First-principles data

Crystal & Symmetry & Method & Bulk modulus [GPa] \\
\hline
tetragonal YAu2Si2 & I4/mmm & DFT (PBEsol) & 131 \\
monoclinic TlAuBr4 & C2/c & r2SCAN+rVV10 & 18 \\
triclinic WSb7Te16F48 & P1 & r2SCAN+rVV10 & 20 \\
orthorhombic Mn5Ga3 & Cmmm & DFT (r2SCAN) & 78 \\
tetragonal Hf2NbTe2 & I4/mmm & r2SCAN+rVV10 & 59 \\
LaGaTe2 & P21/m & DFT (r2SCAN) & 47 \\
orthorhombic BaInAlTe4 & I222 & DFT (r2SCAN) & 23 \\
orthorhombic NaCaTa2O6 & Cmmm & DFT (r2SCAN) & 171 \\
orthorhombic Zr2Ni3 & Cmcm & DFT (r2SCAN) & 142 \\
cubic Sc12Ni6Te & Im-3 & r2SCAN+rVV10 & 79 \\
rhombohedral V3MoO6 & R32 & DFT (r2SCAN) & 218 \\
monoclinic HfZrO4 (HZO) & P21 & DFT (r2SCAN) & 214 \\
RaNiO3 & P63/mmc & r2SCAN+U & 95 \\
hexagonal TmPtIn & P-62m & DFT (r2SCAN) & 117 \\
trigonal Pd3Te4 & P-3m1 & DFT (r2SCAN) & 75 \\
tetragonal Na2HgF4 & I41/amd & r2SCAN+rVV10 & 65 \\